First-principles data

When Si substituting for Ru at the coincidence interface of RuAl(110) with Si-terminated 3C-SiC(111) (most stable site, one solute atom per 1.64 nm², matched at 13:20 surface cells, rotated by 16.1°, SiC strained by 0.8% and -1.3%) is calculated with DFT (r2SCAN) (remark: an idealized interface, with no sites tried inside the SiC; the host has moments that may be an artifact), the Voronoi polyhedral volume of the Si solute atom is 14.3 Å³.